Computed values

We ran HSE06 on a (11$\bar{2}$0)-oriented surface of nickel(III) fluoride (NiF$_{3}$) (R$\bar{3}$) (4.8-Å-thick slab) (remark: doubtful: it includes the strain energy of another functional's geometry) and found that its surface formation energy is 0.3 J m-2.
When the (010) surface of V2FePt3 (Cmmm) (5.7 Å film) is calculated with r²SCAN+rVV10 (remark: not the ground state; doubtful: it includes the strain energy of another functional's geometry), the surface formation energy is 3.0 J m-2.
When the SrSiV$_{2}$O$_{8}$ (10$\bar{1}$0) surface (P$\bar{3}$) (13.8-Å-thick slab) is calculated with r2SCAN, the surface formation energy is 0.9 J m-2.
When the ZnCd$_{3}$Se$_{3}$Te (010) surface (Cm) (10.7-Å-thick slab) is calculated with LDA (remark: doubtful: it includes the strain energy of another functional's geometry), the surface formation energy is 0.3 J m-2.